revPBE predicts that substitutional tin on the aluminum site (SnAl) in ScAlAs2 in R-3m, no. 166 (1-in-7 replacement) has a density of states within about 0.4 eV of the Fermi energy of 0.276 states/eV per atom.
GGA-PBEsol predicts that substitutional phosphorus on the carbon site (PC) (site 1 of 2) in Si3CGe2 in Cm, no. 8 (1-in-6 replacement) has an energy of substitution of -1.4 eV.
GGA-PBEsol gives a neutral Ni vacancy in CoNi3Si8 in Pm-3m (24-atom cell) a mean outward relaxation of the nearest neighbours around the defect of -0.052 angstrom and a displacement d_max of the most displaced host atom of 0.238 angstrom.
GGA-PBE gives ordered Ta0.5Nb2.5S2O2 in Pm, no. 6 a mean Nb NN distance of 2.145 angstrom and a mean Ta NN distance of 2.123 angstrom.